First-principles data

FeS₈V₄ (space group P6₃/mmc) by r²SCAN → Fe 3d partial density of states at the Fermi level per eV per Fe atom 0.13, V 3d partial density of states at the Fermi level per eV per V atom 0.24, S 3p partial density of states at the Fermi level per eV per S atom 0.023
Ba₄SeTe₃ (space group Pmmm) by r2SCAN+rVV10 → bulk-to-shear modulus ratio 1.73, longitudinal wave velocity 3.45 km s⁻¹, shear wave velocity 1.97 km s⁻¹, average sound velocity 2.19 km s⁻¹, Debye temperature (Θ_D) 188 K, minimum lattice contribution to the thermal conductivity 0.34 W/m·K
SrTiNiP2 (space group I-4m2) by r²SCAN → Ti quadrupolar coupling magnitude 20.1 MHz, highest pure quadrupole resonance frequency of titanium 4.30 MHz, V_zz at the Ni nucleus 3.14 ×10²¹ V/m², EFG asymmetry (Ni) 0.00, Ni quadrupolar coupling magnitude 12.3 MHz, highest pure quadrupole resonance frequency of nickel 6.15 MHz
Ag₃Cl₈Pa (space group C222) by r2SCAN+rVV10 → silver 4d occupation number per atom 9.9, Ag 4d-band center vs. VBM (occupied states) -2.30 eV, protactinium 6d occupation number per atom 2.5, protactinium 5f occupation number per atom 1.6, Pa 5f-band center vs. VBM (occupied states) -2.48 eV, chlorine 3p occupation number per atom 5.3
cubic Rb₂Te by r2SCAN+rVV10 → calculated minimum direct band gap 2.44 eV, calculated electronic band gap E_g with SOC included 2.03 eV; vs experimental value: Rb2Te (phase not stated): band gap 3.3 eV
Ca₃Cu₄Ge₄ (space group Immm) by r²SCAN → bare conduction-electron plasma energy E_p 4.47 eV, lowest unscreened intraband plasma energy over electric-field directions 3.88 eV, energy of the lowest-lying plasmon 14.07 eV, plasmonic quality factor −ε_1/ε_2 at 633 nm 0.34, α_s (opaque sample) 43 %, visible light transmittance of a 10 nm film 47 %
Co₅V₃ (space group Cmmm) by r²SCAN → bare conduction-electron plasma energy E_p 2.60 eV, lowest unscreened intraband plasma energy over electric-field directions 2.37 eV, energy of the lowest-lying plasmon 16.02 eV, α_s (opaque sample) 42 %, visible light transmittance of a 10 nm film 15 %, width of the photon-energy range with hyperbolic dispersion 0.00 eV
HfNiPd₆ (space group P4/mmm) by r²SCAN → electronic density of states N(E_F) with SO coupling 0.59 per eV per atom
Cu₄P₂Sc (space group R3̄m) by r²SCAN → V/N 13 Å³ per atom
C16H12N2O5 (space group P-1) by r2SCAN+rVV10 → ΔE_f -0.2 eV per atom
Ag2ScTi2S6 (space group P-31m) by r²SCAN → Ag 4d partial density of states at the Fermi level per eV per Ag atom 0.040, Sc 3d partial density of states at the Fermi level per eV per Sc atom 0.24, Ti 3d partial density of states at the Fermi level per eV per Ti atom 1.91, S 3p partial density of states at the Fermi level per eV per S atom 0.10
HfCr5P3 (space group P21/m) by r²SCAN → elastic stiffness constant C46 -0.9 GPa